formula  case  theory  remark  result
vitreous ZrSiO₄  one Ar atom, at one cell's bottleneck, in a ring of 5 Zr, 4 Si and 9 O atoms, centred 1.83 Å from the nearest atom of the undisturbed glass, closest contact Ar to O 2.57 Å, at the transition state  r2SCAN+rVV10  a learned potential made the glass; bonds of the glass change  highest harmonic eigenfrequency of the guest with the glass immobilised 270 cm⁻¹; 2nd highest guest harmonic frequency in the frozen-host approximation 130 cm⁻¹
amorphous GeSe2  one CH4 molecule, at one cell's lowest site, centred 1.9 Å from the nearest atom of the undisturbed glass, closest contact H to Se 2.99 Å, at rest  r2SCAN+rVV10  a learned potential made the glass; counted from a lower form of the glass  highest harmonic eigenfrequency of the guest with the glass immobilised 3130 cm⁻¹; 2nd highest guest harmonic frequency in the frozen-host approximation 3120 cm⁻¹; harmonic wavenumber ν̃ of the 3rd highest guest mode in a rigid glass matrix 3110 cm⁻¹; rigid-host harmonic frequency ω of guest mode 4 (in descending order of frequency) 2990 cm⁻¹; rigid-host harmonic frequency ω of guest mode 5 (in descending order of frequency) 1530 cm⁻¹; rigid-host harmonic frequency ω of guest mode 6 (in descending order of frequency) 1530 cm⁻¹